* single Sr atom on free-standing monolayer 1H-MoSe2 with a single Mo vacancy, where it lands: r²SCAN+rVV10 Bader charge of Sr 1.50 e, site-projected moment of Sr (Hirshfeld scheme) 0.01 μ_B, N↑ − N↓ 2 μ_B, minimum Sr–Se separation 2.82 angstrom
* single Sr atom on suspended single-layer 1T-TiS2 with one V_S in the top face, where it lands from below: r²SCAN+rVV10 Bader charge of Sr 1.57 e, minimum Sr–S separation 2.73 angstrom